At the HSE06 level, Sn substituting for Ge (site 3 of 7) in Ge7S3SeTe3 (P1) (1 in 14) (remark: doubtful: it includes the strain energy of another functional's geometry) shows an energy of substitution of -0.21 eV. According to HSE06, Cl substituting for N in w-BN (P63mc) (1 in 36) (remark: doubtful: it includes the strain energy of another functional's geometry) has an energy of substitution of 14.14 eV. At the LDA level, Zn on the Tl site (4-fold site) in Tl4ZrS4 (C2/m) (1 out of 12) (remark: doubtful: it includes the strain energy of another functional's geometry) shows an energy of substitution of 0.80 eV. At the HSE06 level, Ga on the Zn site in ordered Cd0.8Zn0.2O (R3m) (1 out of 4) shows an energy of substitution of -1.01 eV. According to SG4, Ga on the In site (5-fold site) in CaAg2In2 (Fmmm) (1 out of 12) (remark: doubtful: it includes the strain energy of another functional's geometry) has an energy of substitution of -0.18 eV. According to mBEEF, Cd on the Ag site (site 4 of 4) in Sr2Ag5Al3 (C222) (1 out of 15) (remark: doubtful: it includes the strain energy of another functional's geometry) has an energy of substitution of -0.03 eV. According to r2SCAN, Hf on the Nb site in NbVSb4 (Cm) (1 out of 6) has an energy of substitution of -0.26 eV. At the r2SCAN level, Sc on the Ca site in CaAgZn4 (F-43m) (1 out of 4) (remark: doubtful) shows an energy of substitution of -0.23 eV. At the r2SCAN+D3(BJ) level, S substituting for O (site 2 of 2) in ScAlO3 perovskite (Pnma) (1 in 24) (remark: doubtful: the cell isn't fully relaxed) shows an energy of substitution of 5.73 eV. At the r2SCAN level, Cl on the O site (site 7 of 7) in Eu2CoS2Te2O14 (P-1) (1 out of 28) shows an energy of substitution of 2.25 eV. According to HSE06, P on the O site (5-fold site) in orthorhombic cadmium stannate (1 out of 16) (remark: doubtful: it includes the strain energy of another functional's geometry) has an energy of substitution of 5.15 eV. According to PBEsol+D3(BJ), Ge on the O site (4-fold site) in pyrochlore-type indium disilicate (1 out of 28) (remark: doubtful: it includes the strain energy of another functional's geometry) has an energy of substitution of 8.46 eV. At the PBEsol level, Ni on the Pt site in PtZn7 (Fm-3m) (1 out of 4) shows an energy of substitution of 0.71 eV. According to optB88-vdW, Ti on the Ta site in KLa2TaO6 (R3) (1 out of 4) (remark: doubtful: it includes the strain energy of another functional's geometry) has an energy of substitution of 2.22 eV. At the vdW-DF2 level, Zn on the Ga site in Mg5GaSn (P4/mmm) (1 out of 8) (remark: doubtful: it includes the strain energy of another functional's geometry) shows an energy of substitution of 0.04 eV. According to PBEsol, Cr on the Ca site in CaTi2O4 (Cmcm) (1 out of 6) has an energy of substitution of 3.91 eV. At the HSE06 level, Br on the Te site (6-fold site) in Nb3Te4 (P63/m) (1 out of 16) shows an energy of substitution of 0.32 eV. According to HSE06, Ge on the Al site (site 3 of 4) in Ga3Al4As2Sb5 (P1) (1 out of 8) (remark: doubtful: it includes the strain energy of another functional's geometry) has an energy of substitution of 1.61 eV. According to r2SCAN+SOC, Ga substituting for B in Sc2Rh5B2Si (P4/mbm) (1 in 8) (remark: doubtful: it includes the strain energy of another functional's geometry) has an energy of substitution of 0.96 eV. According to TM, In on the Al site in Hf3Rh2Al3 (P-62m) (1 out of 9) (remark: doubtful: it includes the strain energy of another functional's geometry) has an energy of substitution of 0.09 eV. At the PBEsol level, Zr on the Ti site in Ti2MoSb (P4/mmm) (1 out of 16) shows an energy of substitution of 0.22 eV. According to PBEsol, Cl substituting for O (site 3 of 3) in KBa3Nb4O12 (P4/mmm) (1 in 24) has an energy of substitution of 4.31 eV. According to r2SCAN+rVV10, Ni on the Ge site in Hf2Ge (I4/mcm) (1 out of 8) has an energy of substitution of 1.72 eV. At the HSE06 level, vanadium on the Hf site in HfTiNi2Ge4 (P4mm) (1 out of 4) shows an energy of substitution of 1.59 eV.